First-principles data

- MgFr2F4 (1 0 0) surface (space group I4/mmm), 8.4 Å slab: r²SCAN surface energy 0.3 J/m2
- SnAlTi6C2 (space group Fm-3m): r²SCAN volume 15 Å³/atom
- Ru2CaSr3O9 (space group P21/c), Ba_Sr (site 3 of 3), sublattice concentration 1/12: r²SCAN (remark: not the ground state) lattice constant a 14.09 Å, lattice constant b 5.718 Å, lattice constant c 9.890 Å, mean distance from the doped site to its 8 nearest neighbours 2.795 Å, change in volume per atom 0.590 %
- NaTmS2O8 (space group P21/m), (010) surface, 6.9 Å film: HISS electron affinity 3.7 eV
- diantimony tritelluride, S_Te (3-fold site) in a sheet, sublattice concentration 1/36: r²SCAN lattice constant a 4.285 Å, height between the outermost atoms 7.401 Å, mean distance from the doped site to its 3 nearest neighbours 2.686 Å, change in area per atom -0.537 %
- Cr4TaTi (space group F-43m), Mn_Ti, sublattice concentration 1/4: TM substitution energy 1.2 eV
- SiGe (space group P-6m2), Sn_Ge (site 1 of 3), sublattice concentration 1/24: B3PW91 calculated widest gap near the Fermi level 1.291 eV, calculated gap between filled and empty levels 1.291 eV; vs observed: Si0.5Ge0.5 (alloy, amorphous): optical gap = 1.43 eV (film, hydrogenated a-Si,Ge:H, about 50 at.% Ge, magnetron sputtered, Tauc plot)
- CsCuSe (space group Cmcm): GGA-PBEsol bulk modulus 16 GPa